{"formula": "trigonal HfAg₂Cl₆", "sg": "No. 162", "xc": "SevenNet-l3i5+D3(BJ) (machine-learned potential)", "formation energy [eV per atom]": -1.31}
{"formula": "orthorhombic RhAsS", "sg": "No. 29", "xc": "HSE06", "formation energy [eV per atom]": -0.87}
{"formula": "monoclinic Al₂NiRu₄Ge₃", "sg": "No. 8", "xc": "r²SCAN", "formation energy [eV per atom]": -0.41}
{"formula": "tetragonal Pd₃NbZr₄", "sg": "No. 123", "xc": "PBEsol", "formation energy [eV per atom]": -0.45}
{"formula": "tetragonal ZnCdGe₂As₄", "sg": "No. 82", "xc": "r²SCAN", "formation energy [eV per atom]": -0.18}
{"formula": "tetragonal ZnZr₄Mg", "sg": "No. 123", "xc": "SCAN+rVV10", "remark": "doubtful: it includes the strain energy of another functional's geometry", "formation energy [eV per atom]": -0.10}
{"formula": "orthorhombic ZnZr₂N", "sg": "No. 63", "xc": "r2SCAN+SOC", "formation energy [eV per atom]": -1.16}
{"formula": "NbMo2Al8", "sg": "C2/m", "xc": "PBEsol", "formation energy [eV per atom]": -0.33}
{"formula": "tetragonal Au₄Pd₂Ca", "sg": "No. 139", "xc": "PBEsol", "formation energy [eV per atom]": -0.41}
{"formula": "tetragonal SnSc₂S₄", "sg": "No. 123", "xc": "r2SCAN+rVV10", "remark": "doubtful: it includes the strain energy of another functional's geometry", "formation energy [eV per atom]": -1.51}
{"formula": "CdSbO2Cl", "sg": "P21/m", "xc": "PBEsol", "formation energy [eV per atom]": -1.28}
{"formula": "tetragonal CuAgCs₂Br₆", "sg": "No. 139", "xc": "PBEsol", "formation energy [eV per atom]": -1.08}
{"formula": "cubic Sc₃SiC", "sg": "No. 221", "xc": "r²SCAN", "formation energy [eV per atom]": -0.83}
{"formula": "monoclinic Ga₆Y₆SeS₂", "sg": "No. 12", "xc": "PET-MAD-S 1.6 (machine-learned potential)", "formation energy [eV per atom]": -1.39}
{"formula": "CsAc2F7", "sg": "Cmmm", "xc": "HSE06", "formation energy [eV per atom]": -4.02}
{"formula": "rhombohedral AgTi₃Te₆", "sg": "No. 148", "xc": "HSE06", "remark": "doubtful: it includes the strain energy of another functional's geometry", "formation energy [eV per atom]": -0.70}
{"formula": "Ti3Cu4Si2", "sg": "P-62m", "xc": "r²SCAN", "formation energy [eV per atom]": -0.45}
{"formula": "tetragonal ScGeSe", "sg": "No. 129", "xc": "HSE06", "remark": "doubtful: it includes the strain energy of another functional's geometry", "formation energy [eV per atom]": -1.17}
{"formula": "tetragonal SnGa₃Pd₂Sc₆", "sg": "No. 107", "xc": "SevenNet-l3i5 (machine-learned potential)", "formation energy [eV per atom]": -0.71}
{"formula": "orthorhombic Mo₂TaW₆Nb₃", "sg": "No. 71", "xc": "r2SCAN+SOC", "formation energy [eV per atom]": -0.07}
{"formula": "monoclinic Sc₂MgBr₆", "sg": "No. 12", "xc": "r2SCAN+D3(BJ)", "formation energy [eV per atom]": -1.92}
{"formula": "monoclinic Ga₅InTe₃Se₃", "sg": "No. 8", "xc": "MACE-MPA-0+D3(BJ) (machine-learned potential)", "formation energy [eV per atom]": -0.41}
{"formula": "LaRuSi2", "sg": "P21/m", "xc": "vdW-DF2", "remark": "doubtful: it includes the strain energy of another functional's geometry", "formation energy [eV per atom]": -0.59}
{"formula": "orthorhombic Rh₃CoY₂B₄C₂", "sg": "No. 21", "xc": "r²SCAN", "formation energy [eV per atom]": -0.63}
{"formula": "monoclinic SnZn₅CaLi₅", "sg": "No. 8", "xc": "PET-MAD-S 1.6 (machine-learned potential)", "formation energy [eV per atom]": -0.18}
{"formula": "trigonal Al₂ZnAu₂La", "sg": "No. 164", "xc": "r2SCAN+SOC", "remark": "doubtful: it includes the strain energy of another functional's geometry", "formation energy [eV per atom]": -0.64}
{"formula": "hexagonal OsScGe", "sg": "No. 189", "xc": "r²SCAN", "formation energy [eV per atom]": -0.71}
{"formula": "monoclinic Pt₄S₆TeSe", "sg": "No. 8", "xc": "SOGGA", "remark": "doubtful: it includes the strain energy of another functional's geometry", "formation energy [eV per atom]": -0.39}
{"formula": "orthorhombic SnMgO₃", "sg": "No. 63", "xc": "HSE06", "formation energy [eV per atom]": -2.02}
{"formula": "hexagonal Sn₂Pt₄YCa", "sg": "No. 187", "xc": "r²SCAN", "formation energy [eV per atom]": -0.96}
{"formula": "tetragonal AlZnCa₄", "sg": "No. 123", "xc": "r²SCAN", "formation energy [eV per atom]": -0.17}
{"formula": "trigonal CoNbTe₂", "sg": "No. 156", "case": "2D sheet, 1L", "xc": "PET-OMat-S+D3(BJ) (machine-learned potential)", "formation energy [eV per atom]": -0.26}